Simulation summary

Zr4CN3 [Pm-3m], -2.4% biaxial strain in the (001) plane
functional: PET-MAD-S 1.6 (machine-learned potential)
energy relative to the unstrained cell: 25.88 meV/atom
mean in-plane stress, positive in tension: -15.02 GPa

BiS3Sb3Te3, two-dimensional structure, under an in-plane biaxial strain of +6%
functional: PBE
energy relative to the unstrained cell: 36.07 meV/atom
mean in-plane stress, positive in tension: 2.698 N/m

Ti2TaVO8 [Pmm2], +1.5% shear strain between [100] and [001]
functional: PET-OMat-S (machine-learned potential)
energy relative to the unstrained cell: 0.067 meV/atom
shear stress: 0.490 GPa

Hf2SSe5Zr [#156], +1.6% isotropic strain within the (0001) plane
functional: MACE-MPA-0+D3(BJ) (machine-learned potential)
energy relative to the unstrained cell: 4.852 meV/atom
mean in-plane stress, positive in tension: 1.977 GPa

β-gallium(II) sulfide [#194], +1.5% uniaxial strain parallel to [1-100]
functional: PBE+D3(BJ)
energy relative to the unstrained cell: 1.394 meV/atom
uniaxial stress, positive in tension: 1.514 GPa

zinc sulphide (ZnS) [#186], -1.6% isotropic strain within the (0001) plane
functional: PET-MAD-S 1.6+D3(BJ) (machine-learned potential)
energy relative to the unstrained cell: 4.983 meV/atom
mean in-plane stress, positive in tension: -2.638 GPa

ordered Ga0.25In0.75N [#156], +5.4% shear, axes [11-20] and [0001]
functional: PET-MAD-S 1.6 (machine-learned potential)
energy relative to the unstrained cell: 7.056 meV/atom
shear stress: 2.864 GPa

AgCeCuGe2 [#119], -1% isotropic strain within the (001) plane
functional: PET-OMat-S (machine-learned potential)
energy relative to the unstrained cell: 1.418 meV/atom
mean in-plane stress, positive in tension: -1.190 GPa

cubic BTO, -1.2% uniaxial strain parallel to [111]
functional: rigid-ion Morse (force field)
energy relative to the unstrained cell: 1.806 meV/atom
uniaxial stress, positive in tension: -3.771 GPa

STO (SrTiO3) [#74], under biaxial strain of -2.4% in the (001) plane, other dimensions fixed
functional: rigid-ion Morse (force field)
remark: doubtful
energy relative to the unstrained cell: 19.16 meV/atom
mean in-plane stress, positive in tension: -11.25 GPa

B2BaS4 [#9], +2.4% isotropic strain within the (100) plane
functional: MACE-MPA-0 (machine-learned potential)
energy relative to the unstrained cell: 4.398 meV/atom
mean in-plane stress, positive in tension: 1.287 GPa

aluminum nitride (AlN), +1% uniaxial strain parallel to [11-20]
functional: PET-MAD-S 1.6 (machine-learned potential)
energy relative to the unstrained cell: 1.104 meV/atom
uniaxial stress, positive in tension: 3.297 GPa

copper indium oxide (CuInO2) [#160], +1.5% strain along [11-20], no Poisson relaxation
functional: PET-OMAD-S (machine-learned potential)
energy relative to the unstrained cell: 1.316 meV/atom
uniaxial stress, positive in tension: 2.158 GPa

silica (SiO2) [#9], -1.5% uniaxial strain parallel to [100]
functional: Tersoff (force field)
energy relative to the unstrained cell: 0.999 meV/atom
uniaxial stress, positive in tension: -1.328 GPa

Al3CoCuRu [#38], +2.4% uniaxial strain parallel to [100]
functional: CHGNet 0.3.0 (machine-learned potential)
energy relative to the unstrained cell: 1.937 meV/atom
uniaxial stress, positive in tension: 1.942 GPa

Fe5Pt2Ni4Ag [Pmm2], +2.25% shear strain between [010] and [001]
functional: EAM (force field)
energy relative to the unstrained cell: 1.571 meV/atom
shear stress: 1.843 GPa

HfPtS2Te2, two-dimensional structure, +3% in-plane uniaxial strain perpendicular to the shortest lattice vector
functional: PBEsol
energy relative to the unstrained cell: 3.524 meV/atom
uniaxial stress, positive in tension: 1.087 N/m

La5YO9 [P3m1], -1.5% biaxial strain in the (11-20) plane
functional: PBE
energy relative to the unstrained cell: 3.318 meV/atom
mean in-plane stress, positive in tension: -2.157 GPa

NbO4Ti [#119], +2.4% isotropic strain within the (001) plane
functional: MACE-MPA-0 (machine-learned potential)
energy relative to the unstrained cell: 12.01 meV/atom
mean in-plane stress, positive in tension: 6.177 GPa

Co5Fe4Pt [#65], -1% uniaxial strain parallel to [001]
functional: PET-OMat-S (machine-learned potential)
energy relative to the unstrained cell: 0.421 meV/atom
uniaxial stress, positive in tension: -1.109 GPa

scheelite-type hafnium germanate, +2.25% shear, axes [100] and [001]
functional: r2SCAN
energy relative to the unstrained cell: 1.394 meV/atom
shear stress: 1.892 GPa

Mg10GeBi [C2], +1.6% biaxial strain in the (001) plane
functional: MACE-MPA-0 (machine-learned potential)
energy relative to the unstrained cell: 1.747 meV/atom
mean in-plane stress, positive in tension: 0.757 GPa

W2MoO9 [Cmmm], -1% uniaxial strain along [010]
functional: PBEsol
energy relative to the unstrained cell: 1.829 meV/atom
uniaxial stress, positive in tension: -3.571 GPa

InAlO3 [R32], +1% biaxial strain in the (10-10) plane
functional: PBEsol
energy relative to the unstrained cell: 1.874 meV/atom
mean in-plane stress, positive in tension: 3.140 GPa